Simulation summary

Crystal  Symmetry  Case  Theory  Remark  Result
fergusonite lanthanum niobate  -  under biaxial strain of +2% in the (010) plane  r²SCAN  -  distance from O to its farthest first-shell neighbor 1.906 Å; out-of-plane strain ε$_⊥$ for the (010) orientation -1.548 %
triclinic MoLuO$_4$Br  P-1, #2  uniaxial strain ∥ [001]: -0.8%  HSE06  -  distance from O to its farthest first-shell neighbor 1.807 Å; average strain perpendicular to the loading direction 0.182 %
Na4H2O2BrCl  Pm  -2% uniaxial strain along [010]  HSE06  -  distance from O to its farthest first-shell neighbor 0.962 Å; average strain perpendicular to the loading direction 0.615 %
Rh2O3(II)-type gallium oxide  -  under biaxial strain of +2% in the (100) plane  r²SCAN  -  distance from O to its farthest first-shell neighbor 2.106 Å; out-of-plane strain ε$_⊥$ for the (100) orientation -1.900 %
molybdenum trioxide-II  -  under biaxial strain of +3% in the (001) plane  r²SCAN+rVV10  -  distance from O to its farthest first-shell neighbor 1.980 Å; out-of-plane strain ε$_⊥$ for the (001) orientation -3.844 %
orthorhombic strontium peroxide  Immm, #71  uniaxial strain ∥ [100]: +1%  HSE06  -  distance from O to its farthest first-shell neighbor 1.481 Å; average strain perpendicular to the loading direction -0.359 %
α-PbO2-type germanium dioxide  -  under biaxial strain of +1.5% in the (001) plane  r²SCAN  -  distance from O to its farthest first-shell neighbor 1.964 Å; out-of-plane strain ε$_⊥$ for the (001) orientation -1.015 %
monoclinic bismuth gallium oxide (BiGaO$_3$)  Cm, #8  3 GPa  r²SCAN  -  distance from O to its farthest first-shell neighbor 1.964 Å; ΔV/V -3.260 %
orthorhombic Ge$_2$N$_2$O  Cmc2$_1$, #36  -  r²SCAN  -  distance from O to its farthest first-shell neighbor 1.758 Å
monoclinic lithium orthotantalate  C2/m, #12  under biaxial strain of -2% in the (001) plane  r²SCAN  -  distance from O to its farthest first-shell neighbor 2.284 Å; out-of-plane strain ε$_⊥$ for the (001) orientation 0.978 %
Lu3CuO6  P-1  +1% uniaxial strain along [100]  HSE06  -  distance from O to its farthest first-shell neighbor 2.259 Å; average strain perpendicular to the loading direction -0.311 %
M-type lutetium tantalate  C2/c, #15  under biaxial strain of -1.6% in the (001) plane  r²SCAN  -  distance from O to its farthest first-shell neighbor 1.955 Å; out-of-plane strain ε$_⊥$ for the (001) orientation 1.435 %
monoclinic strontium chromium niobium oxide (Sr$_2$CrNbO$_6$)  C2/m, #12  2 GPa  HSE06  not the ground state  distance from O to its farthest first-shell neighbor 1.969 Å; ΔV/V -1.088 %
monoclinic ordered Sr$_{0.5}$Ca$_{0.5}$Bi$_2$O$_4$  Cm, #8  under biaxial strain of +1.2% in the (100) plane  r²SCAN+D3(BJ)  -  distance from O to its farthest first-shell neighbor 2.279 Å; out-of-plane strain ε$_⊥$ for the (100) orientation -0.588 %
orthorhombic francium copper silver oxide (Fr$_2$CuAgO$_4$)  Amm2, #38  -  HSE06  -  distance from O to its farthest first-shell neighbor 1.979 Å
orthorhombic lithium oxide  Pnma, #62  uniaxial strain ∥ [100]: +0.8%  HSE06  -  distance from O to its farthest first-shell neighbor 2.078 Å; average strain perpendicular to the loading direction -0.184 %
orthorhombic ordered TlOCl$_{0.5}$I$_{0.5}$  Pmm2, #25  under biaxial strain of +1.2% in the (001) plane  r²SCAN+D3(BJ)  -  distance from O to its farthest first-shell neighbor 2.386 Å; out-of-plane strain ε$_⊥$ for the (001) orientation -1.263 %
orthorhombic tantalum pentoxide  Pmmn, #59  uniaxial strain ∥ [001]: +1%  r²SCAN  -  distance from O to its farthest first-shell neighbor 2.195 Å; average strain perpendicular to the loading direction -0.194 %
Ca2InSbO6  C2/m  +0.8% biaxial strain in the (100) plane  r²SCAN  -  distance from O to its farthest first-shell neighbor 2.437 Å; out-of-plane strain ε$_⊥$ for the (100) orientation -0.614 %
ScSbO4  Cmmm  -  r²SCAN  -  distance from O to its farthest first-shell neighbor 2.157 Å
orthorhombic CuSrO$_2$  -  under biaxial strain of -2% in the (010) plane  r²SCAN  -  distance from O to its farthest first-shell neighbor 1.929 Å; out-of-plane strain ε$_⊥$ for the (010) orientation 1.353 %
orthorhombic tungsten aluminum oxide (WAlO$_4$)  Cmmm, #65  -  r²SCAN  -  distance from O to its farthest first-shell neighbor 2.006 Å
monoclinic sodium hafnium oxide (Na$_2$Hf$_2$O$_5$)  C2/m, #12  uniaxial strain ∥ [100]: +1.5%  r²SCAN  -  distance from O to its farthest first-shell neighbor 2.625 Å
InNbO4  Pnc2  -1.2% biaxial strain in the (001) plane  r²SCAN  -  distance from O to its farthest first-shell neighbor 2.198 Å; out-of-plane strain ε$_⊥$ for the (001) orientation 1.351 %
paramontroseite vanadium dioxide  -  under biaxial strain of -1.2% in the (010) plane  r²SCAN  -  distance from O to its farthest first-shell neighbor 2.078 Å; out-of-plane strain ε$_⊥$ for the (010) orientation 0.213 %
In2Ti2O7  C2/m  -1% biaxial strain in the (001) plane  HSE06  -  distance from O to its farthest first-shell neighbor 1.879 Å; out-of-plane strain ε$_⊥$ for the (001) orientation 1.103 %
Cd2Zr3O8  C2/m  -1.6% uniaxial strain along [001]  r²SCAN  -  distance from O to its farthest first-shell neighbor 2.369 Å; average strain perpendicular to the loading direction 0.496 %
triclinic calcium pyrovanadate  P-1, #2  -  r²SCAN  -  distance from O to its farthest first-shell neighbor 1.861 Å
Sr2MnO3  Immm  -1% uniaxial strain along [010]  r²SCAN  -  distance from O to its farthest first-shell neighbor 1.962 Å; average strain perpendicular to the loading direction 0.268 %